At the kinetic Monte Carlo on r2SCAN (VASP) level, surface oxygen on a monolayer Rh film on Ir(111) after 30 × 10⁻⁶ Torr·s of O2 at 200 K shows a surface coverage of O atoms of 0.44 ML.
According to r2SCAN, a Ru (10-15) grain boundary with interstitial C at sites 1 and 3 and substitutional O at the tight site has a ΔE_seg per defect of -1.52 eV, an E_GB of -0.28 J m-2 and a grain boundary excess volume of 0.723 Å.